We ran r2SCAN on interstitial O near the interface of Hf0.5Zr0.5O2/SiO2 on Si(001) (0.1 Å into the Si from interface 4, the lower (001) face of Si against SiO2, bonded to 2 Si at charge 0, bonded to 2 Si at charge -2, Fermi level at the VBM of Si, against O2 molecules) (remark: one site in one model; the defect moves or rebonds away from this site; not converged with the cell's size; not checked against measurements) and found that its E_f (q = -1) is -2.57 eV.

We ran r2SCAN+rVV10 on the reaction Si-O + CH3OH → Si-OCH3 + H-O of one molecule with one Si-O bond in Si22C22O33H66 model of organosilicate glass (SiCOH) with a methyl-to-silicon ratio of 1 (for one representative 1.62 Å Si–O bond, attacked Si coordinated by 3 O and 1 C, leaving O by 2 Si, Si–O–Si angle 132°) (remark: this method missed its lab check on reaction energies; the glass is a bond-switching model) and found that its Gibbs free energy of reaction at 25 °C with each gas at 1 bar is 0.82 eV, its Gibbs free energy of reaction at 400 °C with each gas at 1 bar is 1.48 eV and its Gibbs free energy of reaction at 900 °C with each gas at 1 bar is 2.29 eV.